We ran r²SCAN+rVV10 on tetragonal K₂CuAuI₆ (I4/mmm) and found that its average Bader charge of K is 0.89 e, its average Bader charge of Cu is 0.43 e, its average Bader charge of Au is 0.11 e and its average Bader charge of I is -0.39 e.
When trigonal CaPtTeO₆ (P3̄1c) is calculated with r2SCAN, the zz component of the Ca electric-field-gradient tensor in its principal axis system is -1.65 ×10²¹ V/m², the EFG asymmetry parameter η at the Ca site is 0.00, the magnitude of the Ca quadrupole coupling constant is 1.62 MHz, the highest nuclear quadrupole resonance frequency of calcium is 0.348 MHz, the zz component of the Te electric-field-gradient tensor in its principal axis system is 7.32 ×10²¹ V/m² and the EFG asymmetry parameter η at the Te site is 0.00.
When BaPdGa (P213) is calculated with r2SCAN, the occupation n_4p per Ga atom is 2.5 and the occupied Ga 4p band centre relative to EF is -1.89 eV.
When hexagonal Zr₃Ru₂RhGa₃ (P6̄2m) is calculated with r2SCAN, the avg. Bader vol. (Zr) is 13.8 Å3, the avg. Bader vol. (Ru) is 21.7 Å3, the avg. Bader vol. (Rh) is 19.8 Å3 and the avg. Bader vol. (Ga) is 15.7 Å3.
When orthorhombic Mg₂CrPd₅ (Pbam) is calculated with r2SCAN, the largest on-site spin moment (sphere-integrated) is 3.35 μ_B and the energy by which the best altermagnetic configuration is favored over the best non-altermagnetic one is -24 meV per magnetic atom.
We ran r2SCAN on SrRh2InSn (P4/nmm) and found that its bulk elastic modulus is 96 GPa.
When orthorhombic NbNiP (Pnma) is calculated with r2SCAN (remark: metallic, and in good metals electrons carry most of the heat), the B/G is 2.23, the vl is 6.90 km s⁻¹, the transverse elastic wave velocity vt is 3.66 km s⁻¹, the average sound speed v_avg is 4.09 km s⁻¹, the characteristic Debye temperature Θ is 519 K and the glass limit of κ_lat is 1.4 W m-1 K-1.
We ran HSE06 on Mn2O3F (Amm2) and found that its calculated Eg^dir is 0.33 eV.